Within DD-PBE0 on HSE06 geometries, the Al-H pair (Al<sub>Zr</sub>–H<sub>i</sub>) in ZrHfO<sub>4</sub> in Pc, #7 (polar orthorhombic phase, Hf and Zr in alternate (001) planes, charge -1, spin 1/2, about C1 symmetry, nucleus: Zr with 7 O at 2.06 to 2.28 Å, 3.47 Å from the atom with the most spin) (remark: this charge is never the stable one) is found to have a net spin within the atom's Voronoi cell of 0.058 electrons.
Within HISS, Si-site C complexed with H in the vicinity of the interface between SiO<sub>2</sub> and basal-plane 4H-SiC (6.4 Å into the 4H-SiC from interface 2, the C face, (000-1), of 4H-SiC against SiO2) (remark: one site in one model; the passivant doesn't stay bonded at the defect; the same calculation in HSE06 missed its lab check) is found to have a thermodynamic transition level ε(+1/0) relative to the 4H-SiC valence band maximum of 1.71 eV and a thermodynamic transition level ε(0/-1) relative to the 4H-SiC valence band maximum of 3.05 eV.
the reaction IrCl(CO)3* + Al* → Ir(CO)3* + AlCl* on Al/Ir-terminated IrAl(110) precovered with 3.9 Al per nm² (1.02 nm² cell) was studied in RPBE//rev-vdW-DF2 (remark: an adsorbed state may be short-lived; it may split as it lands; only an estimate, as no saddle converged; the top lies below the separated reactants or products), where its activation barrier with respect to the separately adsorbed reactants equals -0.28 eV.
Within ωB97X-D3(BJ), the gas-phase abstraction channel Cu(dmap)2 + OH → Cu(CH<sub>3</sub>N(CH<sub>3</sub>)CH<sub>2</sub>C(CH<sub>3</sub>)O)(dmap) + H<sub>2</sub>O (dmap: 1-dimethylamino-2-propoxide) is found to have a length of the reacting C–H bond in the first reactant of 1.12 angstrom, a BO_Mayer(C–H) of the reacting bond in reactant 1 of 0.91, a Hirshfeld charge of Cu in the first reactant of 0.57 e and a Hirshfeld charge of the reaction-site C atom in the first reactant of -0.01 e.
An In atom (bonded to 5 O at 2.02 to 2.22 Å) in a-InZnO (In:Zn = 2:1) (defect-free, quenched sample 4) was studied in r²SCAN (remark: such values missed their lab check, which had only other elements; a learned potential made the glass), where its ¹¹⁵In quadrupole coupling C_Q (eQV_zz/h) equals -214 MHz and its electric-field-gradient (EFG) asymmetry η equals 0.72.
Within TASK, extra O atom at an interstitial site near the amorphous ZrO<sub>2</sub>/amorphous Al<sub>2</sub>O<sub>3</sub> interface (3.2 Å into the amorphous ZrO2 from interface 2, bonded to 2 O at charge +2, bonded to 3 Zr at charge -2) (remark: one site in one model; the same calculation in HSE06 missed its lab check) is found to have a (0/-2) charge transition level above the a-ZrO<sub>2</sub> VBM of 1.10 eV.
Within r²SCAN on r²SCAN+rVV10 geometries, a C atom (bonded to 2 H, N and C; one of 4 alike) of intact adsorbed Hf(NEtMe)4 on amorphous Al2O3 with 7.2 OH per nm² (coverage 0.45 per nm²) (remark: one small patch, and a learned potential made the glass; the surface is metastable, as it has a lower form; at best metastable, as a reacted form is lower) is found to have a Bader charge on C in the ground state of 0.29 e, a Bader atomic charge q(C) in the core-hole final state, hole charge counted of -0.80 e, a number of electrons gained by the adsorbate on core-hole formation from Bader analysis, which overestimates the charge transfer of 0.09 and a spread of initial-state C 1s binding-energy shifts over like sites (maximum minus minimum) of 0.44 eV.
B trapped at a vacancy of Al in Ni2Al3 in P-3m1 (the lowest of the inequivalent Al sites, B next to 6 Ni and 6 Al, including the vacancy's formation, B taken from α-rhombohedral B, removed Al referred to the pure element) was studied in r²SCAN+rVV10 on rescaled r²SCAN geometries (remark: not checked against measurements), where its solution energy E<sub>sol</sub> excluding zero-point energy equals 2.07 eV.